r2SCAN run on Mg (P63/mmc), cleavage fracture on (0001) planes, cleaved between atomic layers spaced 2.57 Å apart finished: rigid separation energy (at a rigid opening of 1.05 Å) = 0.646 J/m², rigid separation energy (at a rigid opening of 1.4 Å) = 0.833 J/m², rigid separation energy (at a rigid opening of 1.9 Å) = 0.999 J/m², rigid separation energy (at a rigid opening of 2.6 Å) = 1.120 J/m², rigid separation energy (at a rigid opening of 3.6 Å) = 1.191 J/m², rigid separation energy (rigidly separated, far apart) = 1.220 J/m²
r2SCAN run on TaN (P-6m2), decohesion at a (10-10) layer of vanadium atoms substituting for tantalum, WC-type structure, 2.95 V per nm² or 1 per 4 primitive surface cells, neutral cell, cleaved between planes 1.70 Å apart, N-terminated on one side and Ta-terminated on the other (remark: r2SCAN probably overstates the clean faces' magnetism) finished: rigid separation energy (at a rigid opening of 0.25 Å) = 0.677 J/m², rigid separation energy (at a rigid opening of 0.45 Å) = 1.749 J/m², rigid separation energy (at a rigid opening of 0.52 Å) = 2.159 J/m², rigid separation energy (at a rigid opening of 0.65 Å) = 2.912 J/m², rigid separation energy (at a rigid opening of 0.9 Å) = 4.131 J/m², rigid separation energy (at a rigid opening of 1.4 Å) = 5.563 J/m²
r2SCAN run on VSi2 (P6222), cleavage fracture on (10-11) planes, C40-type, non-planar (corrugated) cut, the halves interpenetrating by 0.03 Å, both faces Si-terminated (remark: r2SCAN probably overstates the clean faces' magnetism; this cut was chosen for its relaxed work, and a flat one may break fewer bonds) finished: rigid separation energy (at a rigid opening of 0.15 Å) = 0.149 J/m², rigid separation energy (at a rigid opening of 0.3 Å) = 0.514 J/m², rigid separation energy (at a rigid opening of 0.45 Å) = 0.989 J/m², rigid separation energy (at a rigid opening of 0.6 Å) = 1.520 J/m², rigid separation energy (at a rigid opening of 0.8 Å) = 2.224 J/m², rigid separation energy (at a rigid opening of 1.05 Å) = 3.012 J/m²
r2SCAN run on AlN (P63mc), cleavage on the (0001) plane, wurtzite structure, cut between atomic planes 1.90 Å apart, with Al outermost on one side and N on the other (remark: may depend on the slab's thickness) finished: rigid separation energy (rigidly separated, far apart) = 7.958 J/m²
r2SCAN run on Cu (Fm-3m), decohesion at a (100) layer of gallium atoms substituting for copper, Ga coverage 3.92 atoms nm⁻² or 1 per 4 primitive 1×1 cells, no net cell charge, cleavage through a 1.79 Å interlayer gap finished: rigid separation energy (at a rigid opening of 2.2 Å) = 2.936 J/m², rigid separation energy (rigidly separated, far apart) = 3.250 J/m²
r2SCAN run on PdCu3 (Pm-3m), cleavage fracture on (111) planes, L1₂ structure, cleaved between planes 2.12 Å apart, both faces terminated by mixed Cu–Pd layers finished: rigid separation energy (at a rigid opening of 1.4 Å) = 2.270 J/m², rigid separation energy (at a rigid opening of 1.9 Å) = 2.650 J/m², rigid separation energy (at a rigid opening of 2.6 Å) = 2.900 J/m², rigid separation energy (at a rigid opening of 3.6 Å) = 3.010 J/m², rigid separation energy (rigidly separated, far apart) = 3.040 J/m²
r2SCAN run on TiN (Fm-3m), decohesion at a (100) layer of ruthenium atoms substituting for titanium, 2.79 Ru/nm² (1 per 4 in-plane primitive cells), charge-neutral cell, cleaved between planes 2.12 Å apart, Ti and N in the outermost layer of both faces finished: rigid separation energy (at a rigid opening of 2.2 Å) = 3.040 J/m², rigid separation energy (rigidly separated, far apart) = 3.300 J/m²
r2SCAN run on Ir (Fm-3m), decohesion at a (111) layer of gold atoms substituting for iridium, Au coverage 3.91 atoms nm⁻² or 1 per 4 primitive 1×1 cells, no net cell charge, cleavage through a 2.22 Å interlayer gap finished: rigid separation energy (rigidly separated, far apart) = 4.390 J/m²
r2SCAN run on ZrB2 (P6/mmm), cleavage fracture on (10-10) planes, AlB2 prototype, cleavage through the 0.91 Å interlayer gap, complementary B and Zr terminations (remark: r2SCAN probably overstates the clean faces' magnetism) finished: rigid separation energy (at a rigid opening of 0.15 Å) = 0.237 J/m², rigid separation energy (at a rigid opening of 0.3 Å) = 0.806 J/m², rigid separation energy (at a rigid opening of 0.45 Å) = 1.546 J/m², rigid separation energy (at a rigid opening of 0.6 Å) = 2.349 J/m², rigid separation energy (at a rigid opening of 0.8 Å) = 3.402 J/m², rigid separation energy (at a rigid opening of 1.05 Å) = 4.574 J/m²
r2SCAN run on PdCu (Pm-3m), cleavage fracture on (111) planes, split across an interplanar gap of 0.86 Å, exposing copper on one face and palladium on the opposite face finished: rigid separation energy (at a rigid opening of 1.4 Å) = 2.600 J/m², rigid separation energy (at a rigid opening of 1.9 Å) = 3.221 J/m², rigid separation energy (at a rigid opening of 2.6 Å) = 3.679 J/m², rigid separation energy (at a rigid opening of 3.6 Å) = 3.903 J/m², rigid separation energy (rigidly separated, far apart) = 3.968 J/m²
r2SCAN run on Y (P63/mmc), cleavage fracture on (0001) planes, cleaved between atomic layers spaced 2.85 Å apart (remark: a lower, probably false magnetic state was set aside) finished: rigid separation energy (at a rigid opening of 0.15 Å) = 0.027 J/m², rigid separation energy (at a rigid opening of 0.3 Å) = 0.095 J/m², rigid separation energy (at a rigid opening of 0.45 Å) = 0.188 J/m², rigid separation energy (at a rigid opening of 0.6 Å) = 0.291 J/m², rigid separation energy (at a rigid opening of 0.8 Å) = 0.434 J/m², rigid separation energy (at a rigid opening of 1.05 Å) = 0.636 J/m²